Computed values

When Ti on Ca's site in CaTiSiO5 (C2/c) (in the growth that favours it most) is calculated with r²SCAN with HSE06 band edges (remark: further charges may be stable), the formation energy with Fermi level at valence band top (charge +2) is -5.91 eV, the formation energy with Fermi level at valence band top (charge +1) is -2.96 eV and the formation energy with Fermi level at valence band top (charge 0) is 1.73 eV.